First-principles data

We ran PET-OMat-S (machine-learned potential) on the (11-20) surface of Al2NP in P3m1 (8.7 Å film) and found that its surface energy per unit area is 0.32 J/m2.

When In3AsSb2 in P3m1, No. 156 is calculated with PET-MAD-S 1.6 (machine-learned potential), the mean atomic volume is 32.7 Å³ per atom.

When NbTaSc2O8 in C2, No. 5 is calculated with GGA-PBE, the formation enthalpy is -3.08 eV/atom.

We ran r²SCAN on a (11-20)-oriented surface of WC-type vanadium monocarbide (8.4 Å film) and found that its calculated Eg is 0.00 eV. Measurements on bulk VC (NaCl type, Fm-3m) find a band gap of 0 eV (a metal, no gap).

We ran GGA-PBE on a (11-20)-oriented surface of Nb2TaP3 in P-6m2, No. 187 (10.0 Å film) and found that its N(E) within ~0.2 eV of EF is 0.537 states/eV per atom.

We ran r2SCAN+D3(BJ) on chlorine substituting for selenium (site 1 of 4) in BiSbSe2Te in Cm, No. 8 (1 in 12) and found that its energy of substitution is -0.12 eV.

We ran DFT-LDA on the (100) surface of Fe3PtNi2 in Cmmm (7.3 Å film) and found that its net magnetic moment μ is 1.68 μB/atom.

When Zr4CN3 in C2/m, No. 12 is calculated with GGA-PBEsol, the mean atomic volume is 12.0 Å³ per atom.